Calculated properties

[HSE06] Ga2AlSb3 (space group I-4m2, No. 119), +2.4% strain applied along the [100] axis: theoretical band gap = 0.89 eV
[PBEsol] MgScNO (space group P4/mmm), at 10 GPa: average volume per atom = 10.0 Å^3/atom
[LDA] Ba3La (space group Cmmm, No. 65) (remark: doubtful): mean Fermi speed = 2.418 10⁵ m/s
[r2SCAN+D3(BJ)] Nb3WS8 (space group R-3m, No. 166) (remark: doubtful: the cell and its end members may not have kept one structure): ΔH_mix relative to NbS2 (R-3m) and WS2 (R-3m) = 7.651 meV atom⁻¹
[r2SCAN] K2TeS2 (space group Cmc2_1, No. 36), keeping the Rb2TeS2 lattice: minimum optical phonon frequency ω_min at the Γ point (imaginary modes negative) = 39.45 1/cm
[SevenNet-l3i5 (machine-learned potential)] half-Heusler YPdSb (space group F-43m), -2.4% biaxial strain in the (001) plane: E_strain = 11.20 meV atom⁻¹, average of the two in-plane principal stresses (tension taken as positive) = -3.158 GPa
[vdW-DF-C09] IrGa2 (space group Fm-3m, No. 225) (remark: without LO-TO splitting): highest-frequency Γ mode without LO–TO splitting = 202 1/cm
[LDA] Sr2SnS3Se (space group Ama2, No. 40): theoretical Eg (direct) = 2.186 eV
[LDA] Cd4ZnS5 (space group I-4m2, No. 119): average volume per atom = 22.9 Å^3/atom
[DD-RSH-CAM] Zn2Si2PAs3 (space group C2), +2% biaxial strain in the (001) plane: theoretical Eg (direct) = 1.822 eV
[MS1] BaSr (space group Pm-3m): average DOS within approximately ±0.2 eV of the Fermi level = 1.595 states/eV per atom, mean Fermi speed = 2.400 10⁵ m/s
[PET-OMAD-S (machine-learned potential)] BP (space group Fm-3m): E − EZB = 934.6 meV atom⁻¹
[PBEsol+U] Fr2CuAgO4 (space group Amm2, No. 38) (remark: doubtful): εs = 7.7
[HSE06] thortveitite-type scandium pyrogermanate, under biaxial strain of +0.75% in the (100) plane: distance from Ge to its farthest first-shell neighbor = 1.765 Å, lattice strain perpendicular to the (100) planes = -0.750 %
[r2SCAN+rVV10] 1T-tin diselenide, under biaxial strain of -1.5% in the (0001) plane: E_strain = 5.199 meV atom⁻¹, average of the two in-plane principal stresses (tension taken as positive) = -2.119 GPa
[r2SCAN+D3(BJ)] BaThF6 (space group Fm-3m, No. 225) (remark: without LO-TO splitting): highest-frequency Γ mode without LO–TO splitting = 551 1/cm